r2SCAN meta-GGA predicts that hexagonal Mn3Fe2Ge3 [No. 193] has a principal plasma energy ratio ħω_p,mid/ħω_p,max of 0.78, a solar absorptance of a flat surface of 43 %, a daylight transmittance at a film thickness of 10 nm of 26 %, a negative of the ratio of the real to the imaginary part of the permittivity at 532 nm of 0.00, a reflectivity at 532 nm of 51 % and an absolute reflectance anisotropy between polarizations at 532 nm of 3 points.
r2SCAN meta-GGA gives rhombohedral SrTa4O8 [No. 160] (remark: only rough, in a semimetal) a principal plasma energy ratio ħω_p,mid/ħω_p,max of 1.
r2SCAN+rVV10 gives hexagonal K2HfTe2Cl [No. 194] (remark: only rough, in a semimetal) a principal plasma energy ratio ħω_p,mid/ħω_p,max of 1.
r2SCAN+rVV10 gives Zr3Se4 [Cmmm] a principal plasma energy ratio ħω_p,mid/ħω_p,max of 0.75, a solar absorptance of a flat surface of 44 %, a daylight transmittance at a film thickness of 10 nm of 65 %, a negative of the ratio of the real to the imaginary part of the permittivity at 633 nm of 0.89, a reflectivity at 633 nm of 55 % and an absolute reflectance anisotropy between polarizations at 633 nm of 14 points.
r2SCAN meta-GGA predicts that orthorhombic PdAlGe [No. 38] has a principal plasma energy ratio ħω_p,mid/ħω_p,max of 0.89, a solar absorptance of a flat surface of 28 %, a daylight transmittance at a film thickness of 10 nm of 16 %, a negative of the ratio of the real to the imaginary part of the permittivity at 633 nm of 0.60, a reflectivity at 633 nm of 72 % and an absolute reflectance anisotropy between polarizations at 633 nm of 9 points.
r2SCAN meta-GGA gives tetragonal Ni2Al3Si [No. 115] a principal plasma energy ratio ħω_p,mid/ħω_p,max of 1, a solar absorptance of a flat surface of 30 %, a daylight transmittance at a film thickness of 10 nm of 57 %, a negative of the ratio of the real to the imaginary part of the permittivity at 800 nm of 3.63, a reflectivity at 800 nm of 89 % and an absolute reflectance anisotropy between polarizations at 800 nm of 2 points.
r2SCAN meta-GGA gives Y3CCl3 [I4132] a principal plasma energy ratio ħω_p,mid/ħω_p,max of 1, a solar absorptance of a flat surface of 64 %, a daylight transmittance at a film thickness of 200 nm of 0.00 %, a negative of the ratio of the real to the imaginary part of the permittivity at 555 nm of 0.00, a reflectivity at 555 nm of 23 % and an absolute reflectance anisotropy between polarizations at 555 nm of 0 points.
r2SCAN meta-GGA gives cubic La12Rh6Bi [No. 204] a principal plasma energy ratio ħω_p,mid/ħω_p,max of 1, a solar absorptance of a flat surface of 43 %, a daylight transmittance at a film thickness of 10 nm of 30 %, a negative of the ratio of the real to the imaginary part of the permittivity at 633 nm of 0.15, a reflectivity at 633 nm of 54 % and an absolute reflectance anisotropy between polarizations at 633 nm of 0 points.
r2SCAN meta-GGA predicts that monoclinic Pd7Te3 [No. 12] has a principal plasma energy ratio ħω_p,mid/ħω_p,max of 0.90, a solar absorptance of a flat surface of 38 %, a daylight transmittance at a film thickness of 10 nm of 27 %, a negative of the ratio of the real to the imaginary part of the permittivity at 633 nm of 0.29, a reflectivity at 633 nm of 59 % and an absolute reflectance anisotropy between polarizations at 633 nm of 8 points.
r2SCAN meta-GGA predicts that orthorhombic DyHf3Ir2 [No. 26] has a principal plasma energy ratio ħω_p,mid/ħω_p,max of 0.76, a solar absorptance of a flat surface of 50 %, a daylight transmittance at a film thickness of 10 nm of 26 %, a negative of the ratio of the real to the imaginary part of the permittivity at 800 nm of 0.00, a reflectivity at 800 nm of 47 % and an absolute reflectance anisotropy between polarizations at 800 nm of 5 points.
r2SCAN meta-GGA gives cubic Y4CuGa12 [No. 229] a principal plasma energy ratio ħω_p,mid/ħω_p,max of 1, a solar absorptance of a flat surface of 29 %, a daylight transmittance at a film thickness of 10 nm of 13 %, a negative of the ratio of the real to the imaginary part of the permittivity at 633 nm of 0.48, a reflectivity at 633 nm of 71 % and an absolute reflectance anisotropy between polarizations at 633 nm of 0 points.
r2SCAN meta-GGA predicts that orthorhombic LaAuIn4 [No. 63] has a principal plasma energy ratio ħω_p,mid/ħω_p,max of 0.98, a solar absorptance of a flat surface of 32 %, a daylight transmittance at a film thickness of 10 nm of 19 %, a negative of the ratio of the real to the imaginary part of the permittivity at 633 nm of 0.35, a reflectivity at 633 nm of 64 % and an absolute reflectance anisotropy between polarizations at 633 nm of 8 points.
r2SCAN+rVV10 predicts that Sn3S4 [Pm-3m] has a principal plasma energy ratio ħω_p,mid/ħω_p,max of 1, a solar absorptance of a flat surface of 51 %, a daylight transmittance at a film thickness of 10 nm of 57 %, a negative of the ratio of the real to the imaginary part of the permittivity at 633 nm of 0.00, a reflectivity at 633 nm of 13 % and an absolute reflectance anisotropy between polarizations at 633 nm of 0 points.
r2SCAN meta-GGA gives ScHf3N [Pmn21] a principal plasma energy ratio ħω_p,mid/ħω_p,max of 0.83, a solar absorptance of a flat surface of 47 %, a daylight transmittance at a film thickness of 200 nm of 0.00 %, a negative of the ratio of the real to the imaginary part of the permittivity at 555 nm of 0.00, a reflectivity at 555 nm of 48 % and an absolute reflectance anisotropy between polarizations at 555 nm of 8 points.
r2SCAN meta-GGA predicts that orthorhombic NaCuSi [No. 62] has a principal plasma energy ratio ħω_p,mid/ħω_p,max of 0.84, a solar absorptance of a flat surface of 49 %, a daylight transmittance at a film thickness of 10 nm of 17 %, a negative of the ratio of the real to the imaginary part of the permittivity at 532 nm of 0.00, a reflectivity at 532 nm of 55 % and an absolute reflectance anisotropy between polarizations at 532 nm of 8 points.
r2SCAN+rVV10 gives Th2As3S [Pmma] a principal plasma energy ratio ħω_p,mid/ħω_p,max of 0.82, a solar absorptance of a flat surface of 51 %, a daylight transmittance at a film thickness of 10 nm of 44 %, a negative of the ratio of the real to the imaginary part of the permittivity at 633 nm of 0.00, a reflectivity at 633 nm of 35 % and an absolute reflectance anisotropy between polarizations at 633 nm of 8 points.